Simulation summary

- Cu solute at the Σ5(210)[001] STGB in fcc Ir, energetically preferred site, 0.83 nm² of boundary area per solute atom: r2SCAN shortest Cu-Ir distance from the solute 2.61 Å, Bader charge of the Cu solute 0.38 e, Voronoi volume of the Cu solute 14.1 Å³